Calculated properties

When KSrCl3 (space group R-3) is calculated with r²SCAN+rVV10, the calculated band gap is 5.94 eV.